Computed values

| formula | space group | functional | result |
|---|---|---|---|
| Rh2ZnGa | Pmma | r2SCAN meta-GGA | Drude plasma frequency 5.60 eV; √⟨v_F²⟩ 7.60 ×10⁵ m/s; resistivity–mean free path product (ρλ) 12.5 ×10⁻¹⁶ Ω m²; minimum unscreened plasma frequency 5.32 eV; maximum Drude plasma frequency 5.81 eV; best-axis ρλ 11.3 ×10⁻¹⁶ Ω m² |
| ScHfPdCu | F-43m | r2SCAN meta-GGA | N(EF) 0.68 per eV per atom |